DFT-r2SCAN run on tetragonal Ga9ZnMg2 [P4/mmm], neutral vacancy on the Mg sublattice, 24-atom cell finished: density of states within about 0.4 eV of the Fermi level = 0.336 states/eV per atom
DFT-r2SCAN run on orthorhombic Ga4AlSb3Se3 [Pmm2] (remark: doubtful) finished: mean electron effective mass = 0.13 m_e
DFT-PBEsol run on tetragonal RuMnCaGe2(100) slab [I-4m2], 6.0 Å film finished: theoretical band gap = 0.00 eV
DFT-HSE06 run on tetragonal Al5RhY [P4/mmm], Cd on the Al site (12-fold site), 10% Cd finished: density of states within about 0.4 eV of the Fermi level = 0.229 states/eV per atom